DFT results

## YCuOSe (001) (P4/nmm)
learned potential, on a structure that it relaxed and DFT didn't results
ML-potential ΔE_ads(CO) on the ML-relaxed, not DFT-relaxed, structure: -0.50 eV

## AgCuZnI₄ (001) (I-4)
learned potential, on a structure that it relaxed and DFT didn't results
ML-potential ΔE_ads(CO) on the ML-relaxed, not DFT-relaxed, structure: -0.57 eV